a-HfO₂ (6.7 OH/nm²), F atom (bonded to H; accepting an H bond from O) of intact adsorbed HF, adsorption density 0.84 nm⁻²
functional: HSE06 ΔSCF on r2SCAN+rVV10 geometries
remark: not checked against measurements; one small patch, and a learned potential made the glass; partly dissociated, with a bond stretched by over 18%; at best metastable, as a reacted form is lower
F 1s binding energy shift relative to F bonded to H in gas-phase HF: -5.12 eV

α-quartz silica, F_O–Al_Si, charge 0, atom: F with 1 Si at 1.66 Å and 1 Al at 1.89 Å, part of the defect
functional: PBEsol ΔSCF on r2SCAN geometries
remark: such values missed their lab check, which had only other elements
F 1s core-level binding energy shift relative to substitutional F on the O site in charge state +1: -1.62 eV

NiSi(010) (clean surface, Pnma indexing, b = shortest axis), F atom (bonded to Si of the surface; one of 2 alike) of reacted F2 (split into 2 × F (on Si)), adsorption density 0.89 nm⁻²
functional: r2SCAN ΔSCF on r2SCAN+rVV10 geometries
remark: not checked against measurements; the thin slab distorts; the surface is metastable, as it has a lower form; other products may be lower
F 1s core-level shift vs. F-bonded F in gaseous F₂ (adsorbate-free surface work function added to the binding energy): -7.04 eV
initial-state (IS) contribution to the F 1s core-electron binding energy (CEBE) shift from F bound to another F atom in gaseous F₂, corrected by adding the adsorbate-free substrate's work function: -3.22 eV
final-state part of ΔBE(F 1s) vs. F bonded to F in F₂(g) (work function Φ of the adsorbate-free surface added): -3.82 eV

Ru(0001) with 1 ML of H in fcc sites, F atom (in HF, which has no bond to the surface; bonded to H; donating an H bond to F) of reacted F2 (split into HF (with H from the slab, with no bond to the surface) and F (on Ru)), adsorption density 0.99 nm⁻²
functional: RPBE ΔSCF on r2SCAN+rVV10 geometries
remark: not checked against measurements; other products may be lower
F 1s core-level shift vs. F-bonded F in gaseous F₂ (adsorbate-free surface work function added to the binding energy): -6.43 eV

a-Al₂O₃ (7.2 OH/nm²), F atom (bonded to Mo, and to Al of the surface) of intact adsorbed MoF6, adsorption density 0.90 nm⁻²
functional: HSE06 ΔSCF on r2SCAN+rVV10 geometries
remark: not checked against measurements; one small patch, and a learned potential made the glass; the surface is metastable, as it has a lower form; includes a rearrangement of the slab; at best metastable, as a reacted form is lower; a bond of the surface opens
F 1s binding energy shift relative to F bonded to Mo in gas-phase MoF₆: -2.82 eV

Si(100)-(2×1):H with H–Si–Si–H dimers, F atom (in C4F5; bonded to C; F-C 1.31 Å; one of 4 alike) of reacted hexafluorobutadiene (split into C4F5 (on Si) and F (on Si)), adsorption density 0.85 nm⁻²
functional: PBEsol ΔSCF on r2SCAN+rVV10 geometries
remark: not checked against measurements; other products may be lower
F 1s core-electron binding energy shift (ΔCEBE) from F attached to C by a bond of 1.31 Å in gaseous C₄F₆: -1.93 eV

adsorbate-free W(110), F atom (in F5Mo; bonded to Mo, and to W of the surface; one of 4 alike) of the adsorbed product of the step MoF6 → MoF5* + F*, adsorption density 0.88 nm⁻²
functional: RPBE ΔSCF on r2SCAN+rVV10 geometries
remark: not checked against measurements; the product may have lower forms
F 1s binding energy shift relative to F bonded to Mo in gas-phase MoF₆ (work function of the adsorbate-free surface added): -4.17 eV

0.25 ML O(fcc)/Ir(111)-(2×2), F atom (bonded to Ir of the surface; one of 3 alike) of reacted ClF3 (split into Cl (on Ir) and 3 × F (on Ir)), adsorption density 0.98 nm⁻²
functional: r2SCAN ΔSCF on r2SCAN+rVV10 geometries
remark: not checked against measurements; other products may be lower
shift in fluorine 1s binding energy, referred to the vacuum level by adding the adsorbate-free surface's work function, from the average for nonequivalent Cl-bonded F atoms in ClF₃ vapor: -5.63 eV
initial-state part of the F 1s shift (relative to F bonded to Cl in gaseous ClF3, the mean over its unlike such atoms, after adding the adsorbate-free surface's work function): -2.27 eV
final-state (screening) part of the F 1s shift (relative to F bonded to Cl in gaseous ClF3, the mean over its unlike such atoms, after adding the adsorbate-free surface's work function): -3.36 eV

bare, unpassivated amorphous InGaZnO₄, F atom (bonded to Ga of the surface; F-surface Ga 1.75 Å) of reacted NF3 (split into NO (with O from the slab, on O), F (on In and Zn) and 2 × F (on Ga)), adsorption density 0.86 nm⁻²
functional: r2SCAN ΔSCF on r2SCAN+rVV10 geometries
remark: not checked against measurements; one small patch, and a learned potential made the glass; other products may be lower
F 1s binding energy shift relative to F bonded to N in gas-phase NF₃: -4.83 eV
ΔBE_initial(F 1s) vs. F bonded to N in NF₃(g): -3.27 eV
F 1s BE shift due to final-state effects, referenced to F bound to N in NF₃ vapor: -1.56 eV

HfZrO4 [Pc], F on O's site next to a vacancy of O, polar orthorhombic phase, Hf and Zr in alternate (001) planes, charge +1, on the O site with 2 Hf at 2.12 to 2.24 Å and 2 Zr at 2.15 to 2.26 Å and the O site with 2 Hf at 2.04 to 2.13 Å and 1 Zr at 2.17 Å, atom: F with 2 Hf at 2.15 to 2.28 Å, 1 Zr at 2.31 Å and 5 O at 2.49 to 2.71 Å, part of the defect
functional: r2SCAN ΔSCF
remark: such values missed their lab check, which had only other elements
F 1s core-level binding energy shift relative to substitutional F on the O site in charge state +1: -0.07 eV
initial-state component of the F 1s XPS chemical shift, referenced to fluorine substituting for oxygen in the +1 charge state: -0.06 eV
final-state contribution to the F 1s core-level shift relative to F on the O site in charge state +1: -0.01 eV

bare RuAl(110), F atom (bonded to W) of intact adsorbed WF6, coverage 1.00 per nm²
functional: RPBE ΔSCF on r2SCAN+rVV10 geometries
remark: not checked against measurements; partly dissociated, with a bond stretched by over 18%; at best metastable, as a reacted form is lower
F 1s binding energy shift relative to F bonded to W in gas-phase WF₆ (work function of the adsorbate-free surface added): -4.90 eV

bare TiN(100), F atom (in C4F6; bonded to C; F-C 1.30 Å; one of 2 alike) of reacted octafluorocyclobutane (split into C4F6 (on Ti) and 2 × F (on Ti)), coverage 0.86 per nm²
functional: r2SCAN ΔSCF on r2SCAN+rVV10 geometries
remark: not checked against measurements; other products may be lower; a charge-transfer final state, so the main line may lie higher
F 1s binding energy shift relative to F bonded to C in gas-phase C₄F₈ (work function of the adsorbate-free surface added): -2.71 eV
final-state contribution to the F 1s core-level shift relative to F bonded to C in gas-phase C₄F₈, with the work function of the adsorbate-free surface added: -2.12 eV

4H-silicon carbide, Oᵢ–F_C, 4H polytype, charge +1, on the C site with 4 Si at 1.89 Å, atom: F with 2 Si at 1.74 to 1.76 Å and 1 O at 2.07 Å, part of the defect
functional: PBEsol ΔSCF on r2SCAN geometries
remark: such values missed their lab check, which had only other elements
F 1s core-level binding energy shift relative to substitutional F on the C site in charge state +1: -0.04 eV

adsorbate-free Cu(111), F atom (bonded to Al, and to Cu of the surface) of intact adsorbed AlMe2F, adsorption density 1.14 nm⁻²
functional: RPBE ΔSCF on r2SCAN+rVV10 geometries
remark: not checked against measurements
core-level F 1s binding-energy shift (relative to F bonded to Al in gaseous AlMe2F, after adding the adsorbate-free surface's work function): -2.46 eV

fluorite calcium fluoride, O_F–O_F, charge 0, atom: F with 4 Ca at 2.30 to 2.46 Å, 3.1 Å from the defect
functional: PBEsol ΔSCF on r2SCAN geometries
remark: such values missed their lab check, which had only other elements
F 1s core-level shift (CLS) referenced to the ideal bulk crystal: 0.13 eV

beta-Ga2O3 [C2/m], C on O's site next to F on O's site, charge +1, on the O site with 3 Ga at 1.84 to 1.94 Å, atom: F with 3 Ga at 1.91 to 2.26 Å, part of the defect
functional: HSE06 ΔSCF on r2SCAN geometries
remark: such values missed their lab check, which had only other elements
F 1s core-level binding energy shift relative to substitutional F on the O site in charge state +1: -0.18 eV

adsorbate-free Rh(111), F atom (bonded to W; one of 3 alike) of intact adsorbed WF6, adsorption density 1.01 nm⁻²
functional: PBEsol ΔSCF on r2SCAN+rVV10 geometries
remark: not checked against measurements
F 1s binding energy shift relative to F bonded to W in gas-phase WF₆ (work function of the adsorbate-free surface added): -4.36 eV

bare (001) surface of C54-TiSi₂, F atom (in C4F3; bonded to C; one of 3 alike) of reacted hexafluorobutadiene (split into C4F3 (on Si and Ti) and 3 × F (on Ti)), adsorption density 0.64 nm⁻²
functional: r2SCAN ΔSCF on r2SCAN+rVV10 geometries
remark: not checked against measurements; the thin slab distorts; the surface is metastable, as it has a lower form; other products may be lower
F 1s CLS w.r.t. C-bound F in C₄F₆(g) (heavy-neighbour distance 1.31 Å, adsorbate-free surface WF added): -4.85 eV
initial-state part of the F 1s shift (relative to F bonded to C in gaseous C4F6, 1.31 Å from its heavy neighbour, after adding the adsorbate-free surface's work function): -1.89 eV
final-state (screening) part of the F 1s shift (relative to F bonded to C in gaseous C4F6, 1.31 Å from its heavy neighbour, after adding the adsorbate-free surface's work function): -2.96 eV

magnesium oxide, Hᵢ–F_O, charge 0, atom: F with 3 Mg at 1.89 Å, part of the defect
functional: r2SCAN ΔSCF
remark: such values missed their lab check, which had only other elements
F 1s core-level binding energy shift relative to substitutional F on the O site in charge state +1: -2.02 eV
initial-state component of the F 1s XPS chemical shift, referenced to fluorine substituting for oxygen in the +1 charge state: -2.36 eV
final-state contribution to the F 1s core-level shift relative to F on the O site in charge state +1: 0.34 eV

bare monoclinic-phase ZrO₂ (1̄11) substrate, F atom (bonded to 2 Zr of the surface) of reacted hexafluorobutadiene (split into C4F4 (on O and Zr) and 2 × F (on Zr)), adsorption density 0.75 nm⁻²
functional: HSE06 ΔSCF on r2SCAN+rVV10 geometries
remark: not checked against measurements; other products may be lower
F 1s core-electron binding energy shift (ΔCEBE) from F attached to C by a bond of 1.35 Å in gaseous C₄F₆: -4.81 eV

cubic Sc2O3 [Ia-3], F on O's site next to interstitial H, charge 0, atom: F with 4 Sc at 2.16 to 2.47 Å and 5 O at 2.68 to 2.76 Å, part of the defect
functional: r2SCAN ΔSCF
remark: such values missed their lab check, which had only other elements
F 1s core-level binding energy shift relative to substitutional F on the O site in charge state +1: -0.51 eV
initial-state component of the F 1s XPS chemical shift, referenced to fluorine substituting for oxygen in the +1 charge state: -0.49 eV
final-state contribution to the F 1s core-level shift relative to F on the O site in charge state +1: -0.02 eV

bare Mo(110), F atom (bonded to 3 Mo of the surface; one of 6 alike) of reacted SF6 (split into S (on Mo) and 6 × F (on Mo)), coverage 0.89 per nm²
functional: r2SCAN ΔSCF on r2SCAN+rVV10 geometries
remark: not checked against measurements; other products may be lower
F 1s binding energy shift relative to F bonded to S in gas-phase SF₆ (work function of the adsorbate-free surface added): -5.58 eV
F 1s binding-energy shift excluding final-state relaxation, relative to F bound to S in gaseous SF₆ and aligned to the vacuum level by adding the adsorbate-free work function: -1.40 eV
final-state contribution to the F 1s core-level shift relative to F bonded to S in gas-phase SF₆, with the work function of the adsorbate-free surface added: -4.18 eV

zincblende GeSi, Fᵢ–P_Ge, an ordered alloy, charge 0, atom: F with 1 Si at 1.77 Å, part of the defect
functional: HSE06 ΔSCF on r2SCAN geometries
remark: such values missed their lab check, which had only other elements; one k-point can split like atoms by about 0.3 eV
F 1s binding energy minus that of interstitial fluorine in charge state -1: 0.81 eV

NH₂/NH-terminated a-Si₃N₄ (4.3 NH₂ nm⁻², 4.3 NH nm⁻²), F atom (in F5Mo; bonded to Mo; F-Mo 1.92 Å) of reacted MoF6 (split into F5Mo (on N) and F (on Si)), adsorption density 0.86 nm⁻²
functional: r2SCAN ΔSCF on r2SCAN+rVV10 geometries
remark: not checked against measurements; one small patch, and a learned potential made the glass; the surface is metastable, as it has a lower form; other products may be lower; less sure, as electrons probably drifted into a level that the hole pulls down
F 1s binding energy shift relative to F bonded to Mo in gas-phase MoF₆: -5.71 eV
F 1s BE shift due to final-state effects, referenced to F bound to Mo in MoF₆ vapor: -1.13 eV